formula  symmetry  case  theory  remark  calculated energy band gap [eV]
PdCu5  Cmmm  -  r2SCAN+SOC  -  0.0
(100) Pt2Ir2La2P3 surface  I-4m2, No. 119  6.1 Å thin film  HISS  -  0.0
(11-20) NbTaCr2C4 surface  R-3m, No. 166  4.6 Å thin film  DFT-r2SCAN  -  0.0
Zn8SeTe7  Pmm2  -  DFT-HSE06  -  1.9
HoKS2  R-3m, No. 166  -  HSEsol  not the ground state  3.0
CdMgSTe  R3m, No. 160  -  r2SCAN+D3(BJ)-ATM  -  0.8
(10-10) Zn4Sc2YMg surface  R-3m, No. 166  6.8 Å thin film  DFT-PBEsol  -  0.0
La2Zr2O5Te2  I4/mmm  -  DFT-HSE06  -  1.8
(110) IrZrScMg surface  F-43m, No. 216  4.7 Å thin film  HISS  -  0.0
Ca3Zn2Si4  C2/m  (110) surface, 7.7 Å film  DFT-PBEsol  -  0.0
(010) Ba2Se3 surface  P-1, No. 2  19.6 Å thin film  HISS  -  2.6
Ta3GeSi5  C2  (001) surface, 19.8 Å film  rev-vdW-DF2  -  0.0
Cu2SiSe3  Imm2, No. 44  -  DFT-HSE06  doubtful  0.5
WMoNbTaSe8  Pm, No. 6  -  HSE06+D3(BJ)  -  0.0
(010) LiSeAsS surface  Cm, No. 8  7.9 Å thin film  HSEsol  -  1.2
(010) SnGeSeTe surface  Cc, No. 9  12.6 Å thin film  DFT-r2SCAN  -  0.7